Simulation summary

reaction Ru(acac)3* → Ru(CH3C(O)CHC(CH2)O)(acac)2* + H* on Ru(0001) precovered with 7.5 H per nm², 1.59 nm² cell, acac: acetylacetonate
functional: harmonic transition-state theory on optB88-vdW//rev-vdW-DF2
remark: the same calculation in rev-vdW-DF2 missed its lab check on clean surfaces' barriers; any barrier to entering the layer is left out; may be too fast, as any rise to the separated fragments isn't counted
log10 of the reactive uptake coefficient at 300 °C, excluding site blocking by the layer: 0.0

the reaction MoO2Cl2* → MoOCl2* + O* on Mo(110) precovered with 8.0 Cl per nm², 1.12 nm² cell
functional: harmonic transition-state theory on optB88-vdW//rev-vdW-DF2
remark: the same calculation in rev-vdW-DF2 missed its lab check on clean surfaces' barriers; the saddle has no imaginary mode on a rigid slab; the layer rearranges into a higher form than its reference, and a lower one may exist; may be too fast, as any rise to the separated fragments isn't counted
log10 of the reactive uptake coefficient at 300 °C, excluding site blocking by the layer: -0.8

reaction Rh(acac)(CO)2* → Rh(acac)(CO)* + CO* on Rh(111) precovered with 10.2 O per nm², 1.57 nm² cell, acac: acetylacetonate
functional: harmonic transition-state theory on RPBE//rev-vdW-DF2
remark: any barrier to entering the layer is left out; DFT didn't follow the whole path; may be too fast, as any rise to the separated fragments isn't counted
log10 of the reactive uptake coefficient at 300 °C, excluding site blocking by the layer: -17.6